Q: What does r²SCAN+rVV10 give for cubic FeNi$_3$(111) on a rhombohedral Ge$_4$As$_2$Te$_7$(0001) substrate (remark: this method failed a lab check: work of separation)?
A: The work of separation (WoS) is 1.59 J/m².

Task: estimate the r²SCAN+rVV10 result for P63/mmc LaSeF(10-10) on Pnma Sb2Se3(100).
Answer: work of separation (WoS) 0.20 J/m², minimum interfacial distance 2.71 Å and potential step due to the interface dipole 0.18 eV

Task: estimate the r²SCAN+rVV10 result for B-ended rhenium diboride-type rhenium diboride (0001) with an AgMg(110) overlayer.
Answer: interfacial cleavage energy 1.93 J/m², interfacial work of adhesion (bounded above by 2γ of the metal) 1.93 J/m², equilibrium contact angle 40 degrees and equilibrium interfacial distance d$_0$ 2.13 Å

Q: What does r²SCAN+rVV10 give for Sr(111) on W-ended WC(0001) (tungsten carbide structure)?
A: The interfacial cleavage energy is 1.97 J/m², the interfacial work of adhesion (bounded above by 2γ of the metal) is 0.86 J/m², the equilibrium contact angle is 0 degrees and the equilibrium interfacial distance d$_0$ is 3.00 Å.

Task: estimate the r²SCAN+rVV10 result for Imma BaAg2(121) on Fm-3m PbSe(100) (remark: this method failed a lab check: work of separation).
Answer: work of separation (WoS) 0.91 J/m²

Task: estimate the r²SCAN+rVV10 result for orthorhombic AlGaN$_2$(010) [wurtzite (10-10)] on a cubic Ca$_3$BiN(100) substrate.
Answer: work of separation (WoS) 1.57 J/m², minimum interfacial distance 1.87 Å and potential step due to the interface dipole 0.58 eV

Task: estimate the r²SCAN+rVV10 result for orthorhombic Pd$_2$B(110) on a tetragonal InGaP$_2$(100) [zincblende (110)] substrate (remark: this method failed a lab check: work of separation).
Answer: work of separation (WoS) 1.62 J/m²

Task: estimate the r²SCAN+rVV10 result for monoclinic Ta$_2$Se$_3$(10$\bar{1}$) on a rhombohedral germanium telluride (11$\bar{2}$0) substrate (remark: this method failed a lab check: work of separation).
Answer: work of separation (WoS) 0.36 J/m²

Q: What does r²SCAN+rVV10 give for alumina(100) (β-gallia type) with a gold(111) overlayer (remark: this method failed a lab check: a work of adhesion's change between two substrates)?
A: The interfacial cleavage energy is 0.53 J/m², the interfacial work of adhesion (bounded above by 2γ of the metal) is 0.53 J/m² and the equilibrium contact angle is 125 degrees.
Experiment gives Au on Al2O3 a work of adhesion of 0.53 J/m² (polycrystal, solid metal, sintered at 1000 C in air).

Q: What does r²SCAN+rVV10 give for trigonal CaIr$_2$P$_2$(0001) on a tetragonal magnesium hydride (110) substrate?
A: The work of separation (WoS) is 1.43 J/m², the minimum interfacial distance is 1.47 Å and the potential step due to the interface dipole is 0.82 eV.

Q: What does r²SCAN+rVV10 give for Fm-3m LaH2(111) on P63/mmc Dy(0001)?
A: The work of separation (WoS) is 1.56 J/m², the minimum interfacial distance is 2.26 Å and the work function difference (LaH$_2$ minus Dy) is -0.85 eV.

Q: What does r²SCAN+rVV10 give for N-ended ε-Fe2N-type ditantalum nitride ($\bar{1}$2$\bar{1}$1) with a zinc(0001) overlayer?
A: The interfacial cleavage energy is 2.12 J/m², the equilibrium contact angle is 0 degrees and the equilibrium interfacial distance d$_0$ is 1.44 Å.

Task: estimate the r²SCAN+rVV10 result for X2 oxyorthosilicate-type yttrium orthosilicate ($\bar{1}$11) with a CuAu(101) overlayer (remark: this method failed a lab check: a work of adhesion's change between two substrates).
Answer: interfacial cleavage energy 0.99 J/m², interfacial work of adhesion (bounded above by 2γ of the metal) 0.99 J/m² and equilibrium contact angle 107 degrees

Task: estimate the r²SCAN+rVV10 result for tetragonal Nb$_4$O$_5$(101) on a trigonal SrMg$_2$As$_2$(10$\bar{1}$1) substrate (remark: this method failed a lab check: work of separation).
Answer: work of separation (WoS) 1.66 J/m²

Task: estimate the r²SCAN+rVV10 result for P63/mmc MoSe2(0001) on Fm-3m Li2O(111).
Answer: work of separation (WoS) 0.38 J/m², minimum interfacial distance 3.13 Å and potential step due to the interface dipole 0.62 eV

Q: What does r²SCAN+rVV10 give for cubic scandium trialuminide (110) on a tetragonal AlInP$_2$(100) [zincblende (110)] substrate (remark: this method failed a lab check: work of separation)?
A: The work of separation (WoS) is 1.88 J/m².

Q: What does r²SCAN+rVV10 give for Im-3m Mo(111) on R-3m SrUO4(01-12) (remark: this method failed a lab check: work of separation)?
A: The work of separation (WoS) is 1.92 J/m².

Task: estimate the r²SCAN+rVV10 result for tetragonal germanium dioxide (100) on a cubic barium stannate (100) substrate.
Answer: work of separation (WoS) 1.15 J/m², minimum interfacial distance 1.91 Å and potential step due to the interface dipole 2.46 eV

Task: estimate the r²SCAN+rVV10 result for C49 hafnium digermanide (010) on a cubic zirconia(110) substrate (remark: this method failed a lab check: work of separation).
Answer: work of separation (WoS) 1.62 J/m²

Task: estimate the r²SCAN+rVV10 result for Pb(111) on TaN(10−11) (ε-TaN structure).
Answer: interfacial cleavage energy 1.45 J/m², interfacial work of adhesion (bounded above by 2γ of the metal) 0.93 J/m², equilibrium contact angle 0 degrees and equilibrium interfacial distance d$_0$ 2.09 Å

Q: What does r²SCAN+rVV10 give for tetragonal HgCdTe$_2$(100) [zincblende (110)] on an orthorhombic perovskite yttrium scandate (001) substrate?
A: The work of separation (WoS) is 0.63 J/m², the minimum interfacial distance is 2.22 Å and the potential step due to the interface dipole is 0.56 eV.

Q: What does r²SCAN+rVV10 give for rhombohedral molybdenum diboride (10$\bar{1}$4) on a hexagonal AuSn(10$\bar{1}$0) substrate?
A: The work of separation (WoS) is 1.86 J/m², the minimum interfacial distance is 2.17 Å and the work function difference (MoB$_2$ minus AuSn) is 0.35 eV.

Task: estimate the r²SCAN+rVV10 result for P4/mbm V3B2(100) on Fm-3m NiO(100) (remark: this method failed a lab check: work of separation).
Answer: work of separation (WoS) 3.84 J/m²

Q: What does r²SCAN+rVV10 give for WC-type zirconium monotelluride (10$\bar{1}$0) on a half-Heusler ZrCoBi(100) substrate (remark: this method failed a lab check: work of separation)?
A: The work of separation (WoS) is 1.43 J/m².

Task: estimate the r²SCAN+rVV10 result for Cu3Au-type VIr$_3$(111) on a hexagonal niobium gallium carbide (0001) substrate.
Answer: work of separation (WoS) 5.91 J/m², minimum interfacial distance 2.54 Å and work function difference (VIr$_3$ minus Nb$_2$GaC) 0.68 eV

Q: What does r²SCAN+rVV10 give for tetragonal copper dialuminide (110) on an orthorhombic germanium monosulfide (100) substrate (remark: this method failed a lab check: work of separation)?
A: The work of separation (WoS) is 0.86 J/m².

Q: What does r²SCAN+rVV10 give for F-43m ZnS(110) on C2/m As2Te3(100)?
A: The work of separation (WoS) is 0.23 J/m², the minimum interfacial distance is 2.79 Å and the potential step due to the interface dipole is 0.63 eV.

Task: estimate the r²SCAN+rVV10 result for Cd(0001) on TaN-ended TaN(0001) (ε-TaN structure).
Answer: interfacial cleavage energy 1.25 J/m², interfacial work of adhesion (bounded above by 2γ of the metal) 0.92 J/m², equilibrium contact angle 0 degrees and equilibrium interfacial distance d$_0$ 2.56 Å

Task: estimate the r²SCAN+rVV10 result for cubic V$_3$Sb(100) on a H-phase Ti$_2$AlN(0001) substrate.
Answer: work of separation (WoS) 3.98 J/m², minimum interfacial distance 2.15 Å and work function difference (V$_3$Sb minus Ti$_2$AlN) -1.29 eV

Q: What does r²SCAN+rVV10 give for Pm-3m SrMg(100) on Fm-3m TaN(100)?
A: The work of separation (WoS) is 1.70 J/m², the minimum interfacial distance is 2.07 Å and the work function difference (SrMg minus TaN) is 0.28 eV.

Task: estimate the r²SCAN+rVV10 result for cubic germanium(110) on a tetragonal AlGaAs$_2$(100) [zincblende (110)] substrate, fit 3.
Answer: interfacial separation energy per unit area 1.52 J/m², minimum distance across the interface 2.47 Å and interface dipole barrier 0.24 eV

Task: estimate the r²SCAN+rVV10 result for orthorhombic dimolybdenum carbide (010) on a tetragonal Ba$_2$ZrO$_4$(110) substrate (remark: this method failed a lab check: work of separation).
Answer: work of separation (WoS) 1.71 J/m²